Calculations on Cl$_{O}$ in Rb$_{2}$AcOsO$_{6}$ [Fm$\bar{3}$m] (doped with 4.17% chlorine) with HSE06 yield an electronic DOS in a window of about ±0.4 eV centered on the Fermi energy of 0.404 states/eV per atom.
With r²SCAN+D3(BJ)-ATM+SOC, we obtain for Hf12Ta8Ga11Ge [Amm2] an electronic DOS in a window of about ±0.4 eV centered on the Fermi energy of 0.459 states/eV per atom.
With TPSS, we obtain for MgAg$_{6}$Bi [P$\bar{6}$m2] an electronic DOS in a window of about ±0.4 eV centered on the Fermi energy of 0.335 states/eV per atom.
With LDA, we obtain for Hf$_{3}$S$_{3}$Se$_{2}$Te [P3m1] (remark: doubtful) an electronic DOS in a window of about ±0.4 eV centered on the Fermi energy of 0.188 states/eV per atom.
With optB86b-vdW, we obtain for Co substituting for Ru (site 5 of 7) in Ru7Rh2Ni [P3m1] (3.57% Co) an electronic DOS in a window of about ±0.4 eV centered on the Fermi energy of 1.058 states/eV per atom.
With r²SCAN+rVV10, we obtain for V$_{Co}$ (q = 0) in Sr$_{2}$RhCoSi$_{2}$ [P$\bar{4}$m2] (24 atoms per supercell) an electronic DOS in a window of about ±0.4 eV centered on the Fermi energy of 0.588 states/eV per atom.
With LDA, we obtain for Cd$_{In}$ in Zr$_{5}$InPb$_{3}$ [P6$_{3}$/mcm] (1 out of 4) an electronic DOS in a window of about ±0.4 eV centered on the Fermi energy of 0.730 states/eV per atom.
With r2SCAN, we obtain for Rh$_{Mg}$ (q = 0) (13-fold site) in Mg$_{6}$RhAg [I4/mmm] (72 atoms per supercell) an electronic DOS in a window of about ±0.4 eV centered on the Fermi energy of 0.354 states/eV per atom.
Calculations on ScPt$_{4}$Au [F$\bar{4}$3m] with r²SCAN+rVV10 yield an electronic DOS in a window of about ±0.4 eV centered on the Fermi energy of 0.536 states/eV per atom.
Calculations on tetragonal IrCs₂Cl₄I₂ [I4/mmm] with SCAN+rVV10 yield an electronic DOS in a window of about ±0.4 eV centered on the Fermi energy of 0.648 states/eV per atom, a spin polarisation in the vicinity of the Fermi level of -34.15 % and a highest spin moment of any atom of 0.540 μ_B.
Calculations on Co$_{Fe}$ (q = 0) in Ta$_{2}$Fe$_{3}$Co [R$\bar{3}$m] (24 atoms per supercell) with r2SCAN yield an electronic DOS in a window of about ±0.4 eV centered on the Fermi energy of 1.101 states/eV per atom, a spin polarisation in the vicinity of the Fermi level of 7.27 %, a total magnetic moment per cell of 33.63 μ_B and a highest spin moment of any atom of 2.524 μ_B.
Calculations on L12 NbRu$_{3}$ [Pm$\bar{3}$m] with r2SCAN yield an electronic DOS in a window of about ±0.4 eV centered on the Fermi energy of 1.057 states/eV per atom.